According to MACE-MPA-0 (machine-learned potential), Ag1 Li1 Sb2 Sr2 (No. 187) has an elastic constant C44 of 28.51 GPa, an isotropic Poisson ratio (VRH) of 0.213, a longitudinal sound speed in the polycrystalline material of 3.746 km s⁻¹, a polycrystalline shear wave velocity of 2.262 km s⁻¹ and a Debye temperature (elastic) of 244.7 K. At the PET-OMAD-S (machine-learned potential) level, Ge1 Te2 Y3 (No. 164) shows an elastic constant C44 of 53.90 GPa, an isotropic Poisson ratio (VRH) of 0.271, a longitudinal sound speed in the polycrystalline material of 4.258 km s⁻¹, a polycrystalline shear wave velocity of 2.388 km s⁻¹ and a Debye temperature (elastic) of 263.7 K. At the DFT-PBEsol level, CaAg2La (Fm-3m) shows an elastic constant C44 of 25.68 GPa, an isotropic Poisson ratio (VRH) of 0.323, a longitudinal sound speed in the polycrystalline material of 3.542 km s⁻¹, a polycrystalline shear wave velocity of 1.810 km s⁻¹ and a Debye temperature (elastic) of 205.7 K. At the SevenNet-l3i5 (machine-learned potential) level, Al1 Cu2 Se4 Tl1 (No. 82) shows an elastic constant C44 of 22.77 GPa, an isotropic Poisson ratio (VRH) of 0.361, a longitudinal sound speed in the polycrystalline material of 3.735 km s⁻¹, a polycrystalline shear wave velocity of 1.743 km s⁻¹ and a Debye temperature (elastic) of 201.9 K. According to MACE-MPA-0 (machine-learned potential), In3AuSb4 (I-42m) has an elastic constant C44 of 23.09 GPa, an isotropic Poisson ratio (VRH) of 0.340, a longitudinal sound speed in the polycrystalline material of 3.132 km s⁻¹, a polycrystalline shear wave velocity of 1.540 km s⁻¹ and a Debye temperature (elastic) of 158.2 K. According to DFT-PBEsol, MgCd2ZnO4 (R3m) has an elastic constant C44 of 15.09 GPa, an isotropic Poisson ratio (VRH) of 0.405, a longitudinal sound speed in the polycrystalline material of 5.026 km s⁻¹, a polycrystalline shear wave velocity of 2.013 km s⁻¹ and a Debye temperature (elastic) of 282.6 K. At the PET-OMat-S (machine-learned potential) level, Nb1 Ni2 Si2 (No. 127) shows an elastic constant C44 of 43.28 GPa, an isotropic Poisson ratio (VRH) of 0.324, a longitudinal sound speed in the polycrystalline material of 6.364 km s⁻¹, a polycrystalline shear wave velocity of 3.245 km s⁻¹ and a Debye temperature (elastic) of 464.2 K. According to DFT-HSE06, Mo1 Nb2 W1 (No. 225) has an elastic constant C44 of 46.91 GPa, an isotropic Poisson ratio (VRH) of 0.371, a longitudinal sound speed in the polycrystalline material of 5.381 km s⁻¹, a polycrystalline shear wave velocity of 2.437 km s⁻¹ and a Debye temperature (elastic) of 321.2 K. According to PET-MAD-S 1.6 (machine-learned potential), Al2 B1 P2 Sb1 (No. 156) has an elastic constant C44 of 43.63 GPa, an isotropic Poisson ratio (VRH) of 0.240, a hardness (Vickers, empirical estimate) of 7.931 GPa, a longitudinal sound speed in the polycrystalline material of 6.661 km s⁻¹, a polycrystalline shear wave velocity of 3.894 km s⁻¹ and a Debye temperature (elastic) of 474.8 K. According to MACE-MPA-0 (machine-learned potential), Nb3TiMo4 (P4/mmm) has an elastic constant C44 of 23.40 GPa, an isotropic Poisson ratio (VRH) of 0.390, a longitudinal sound speed in the polycrystalline material of 5.748 km s⁻¹, a polycrystalline shear wave velocity of 2.439 km s⁻¹ and a Debye temperature (elastic) of 320.9 K. At the GFN1-xTB (tight binding) level, N1 Ti3 (No. 182) shows an elastic constant C44 of 69.63 GPa, an isotropic Poisson ratio (VRH) of 0.336, a longitudinal sound speed in the polycrystalline material of 7.574 km s⁻¹, a polycrystalline shear wave velocity of 3.761 km s⁻¹ and a Debye temperature (elastic) of 524.7 K. At the PET-OMAD-S (machine-learned potential) level, Cu3NbSeTe3 (R3m) shows an elastic constant C44 of 19.60 GPa, an isotropic Poisson ratio (VRH) of 0.260, a longitudinal sound speed in the polycrystalline material of 3.130 km s⁻¹, a polycrystalline shear wave velocity of 1.782 km s⁻¹ and a Debye temperature (elastic) of 203.1 K. At the PET-OMat-S (machine-learned potential) level, Au1 In2 Sn2 (No. 156) shows an elastic constant C44 of 12.03 GPa, an isotropic Poisson ratio (VRH) of 0.419, a longitudinal sound speed in the polycrystalline material of 2.545 km s⁻¹, a polycrystalline shear wave velocity of 0.952 km s⁻¹ and a Debye temperature (elastic) of 106.9 K. At the PET-OMat-S (machine-learned potential) level, Ge3 Pb4 Sn3 (No. 160) shows an elastic constant C44 of 10.38 GPa, an isotropic Poisson ratio (VRH) of 0.358, a longitudinal sound speed in the polycrystalline material of 2.692 km s⁻¹, a polycrystalline shear wave velocity of 1.267 km s⁻¹ and a Debye temperature (elastic) of 129.4 K. According to PET-OMAD-S (machine-learned potential), Cu1 In1 Pt2 (No. 139) has an elastic constant C44 of 67.73 GPa, an isotropic Poisson ratio (VRH) of 0.362, a longitudinal sound speed in the polycrystalline material of 4.082 km s⁻¹, a polycrystalline shear wave velocity of 1.899 km s⁻¹ and a Debye temperature (elastic) of 257.3 K. At the PET-OMAD-S+D3(BJ) (machine-learned potential) level, InGa7Se6S2 (P3m1) shows an elastic constant C44 of 15.24 GPa and an isotropic Poisson ratio (VRH) of 0.252.